Computed values

Within r2SCAN ΔSCF on r2SCAN+rVV10 geometries, a C atom (bonded to 2 H, N and C; one of 4 alike) of intact adsorbed Hf(NEtMe)4 on clean (111) surface of copper (adsorption density 0.67 nm⁻²) (remark: not checked against measurements) is found to have a core-level C 1s binding-energy shift (relative to C bonded to 2 H, N and C in gaseous Hf(NEtMe)4, after adding the adsorbate-free surface's work function) of -0.39 eV, an initial-state part of the C 1s shift (relative to C bonded to 2 H, N and C in gaseous Hf(NEtMe)4, after adding the adsorbate-free surface's work function) of 1.44 eV and a final-state (screening) part of the C 1s shift (relative to C bonded to 2 H, N and C in gaseous Hf(NEtMe)4, after adding the adsorbate-free surface's work function) of -1.83 eV.
The reaction Ga(OCH3)2* + F* → Ga vacancy + GaF(OCH3)2(g) at a top Ga atom (originally bonded to 6 F) on sixfold-coordinated site on GaF3(01-12) (A = 2.01 nm² per surface cell) was studied in RPBE//r2SCAN+rVV10 (remark: not checked against measurements; a state may be metastable), where its energy to desorb the etch product equals 2.19 eV.
Within r2SCAN+rVV10, the band of the antisymmetric deformation of CH3 bonded to N (mixed with the antisymmetric deformation of CH3 bonded to Si; 4 modes per cell) at the reacting site after the step SiMe3(NMe2) → SiMe3* + NMe2* on bare MgO(100) (A_cell = 1.4 nm²) (remark: such values missed their lab check in r2SCAN+rVV10; the product may have lower forms) is found to have a harmonic wave number of the lowest-energy mode in the band of 1461 cm^-1 and a max. harmonic freq. in the band of 1503 cm^-1.
Within r2SCAN+rVV10, a gain peak (mostly the symmetric C-H stretch of CH3 bonded to Si) in the infrared difference spectrum (after less before, reacting groups only, field normal to the surface, 20 cm-1 line width) of the step Ge-H* + SiMe3(NMe2) → Ge-SiMe3* + HNMe2 on (2×1)-reconstructed Ge(100) surface with each dimer atom capped by a single H (A_cell = 1.3 nm²) (remark: not checked against measurements; the product may have lower forms) is found to have an increase in infrared intensity per cell (equivalent single line of the same height) of 6.4 km/mol.